First-principles data

Nb3Mn in Immm; DFT-r2SCAN; mean combined spin moment of each Mn atom and the polarization it induces: 1.6 Bohr magnetons
RbGdCdTe3 in Cmcm; r2SCAN+rVV10; mean combined spin moment of each Gd atom and the polarization it induces: 7 Bohr magnetons
CaNbVIr2 in I-4m2; DFT-r2SCAN; mean combined spin moment of each V atom and the polarization it induces: 0.24 Bohr magnetons
CoRh5S8 in F-43m; DFT-r2SCAN; mean combined spin moment of each Co atom and the polarization it induces: 2.09 Bohr magnetons
Zr2MnFe in P4/mmm; DFT-r2SCAN; mean combined spin moment of each Mn atom and the polarization it induces: 2.7 Bohr magnetons; mean combined spin moment of each Fe atom and the polarization it induces: 1.69 Bohr magnetons
EuPtCd in Pnma; r2SCAN+U; mean combined spin moment of each Eu atom and the polarization it induces: 7.11 Bohr magnetons